DFT results

| Crystal | Space group | System | Theory | Remark | Solution energy of Al relative to bulk Al [eV] |
|---|---|---|---|---|---|
| WN | Pm-3m | Al_i defect | PBEsol on r²SCAN geometries | not checked against measurements | -1.60 |